Calculated properties

- CuAu-I ordered InGaAs2, iridium dopant on a gallium site (IrGa), atomically ordered alloy, global-minimum geometry for each charge state q: hybrid DFT (HSE06) (remark: the spin is unsure; not checked against measurements) E(+/0) - E_VBM 0.38 eV, pressure coefficient of the energy separation from the VBM up to the (+1/0) level -7 meV/GPa, pressure dependence of the (+1/0) level depth below E_C, d(E_C − E_T)/dP 111 meV/GPa
- alpha-Al2O3 in R-3c, zinc dopant on an aluminum site complexed with a germanium dopant on an aluminum site (ZnAl–GeAl), minimum-energy configuration at every charge state: DD-r2SCAN (remark: the pair may not be bound; its two charges lie on unlike sites or axes; not checked against measurements) E(0/2−) - E_VBM 7.60 eV, pressure coefficient of the energy separation from the VBM up to the (0/-2) level 38 meV/GPa, pressure dependence of the (0/-2) level depth below E_C, d(E_C − E_T)/dP 12 meV/GPa
- tetragonal InAlP2 in P-4m2, beryllium dopant on an indium site (BeIn): r2SCAN with HSE06 band edges + a hydrogenic model with r2SCAN's band mass (remark: this method missed its lab check) E(0/−) - E_VBM 0.06 eV, E_CBM - E(0/−) 2.21 eV
- diamond cubic Si in Fd-3m, substitutional selenium atom complexed with a substitutional bismuth atom (SeSi–BiSi), total spin moment of 0 μB in the +1 charge state and 1 μB in the 0 charge state: hybrid DFT (HSE06) (remark: it has rearranged away from the named sites) E(+/0) - E_VBM 1.01 eV, E_CBM - E(+/0) 0.13 eV